compound; symmetry; method; remark; formation energy [eV per atom]
Ni4MnGe3; No. 229; r2SCAN+rVV10; not the ground state; -0.16
SnHg2ZnTe4; No. 156; r2SCAN+SOC; -; -0.21